When a nearest-neighbor H_i–La_Hf pair in ferroelectric orthorhombic HfO2 (charge -1, spin 1/2, about C1 symmetry, nucleus: O with 4 Hf at 2.13 to 2.23 Å and 1 H at 2.30 Å, 2.3 Å from the atom with the most spin) is calculated with r²SCAN on HSE06 geometries (remark: this charge is never the stable one; the electron may be partly the host's own), the oxygen-17 quadrupole coupling constant (QCC) is -1.35 MHz and the net spin within the atom's Voronoi cell is 0.035 electrons.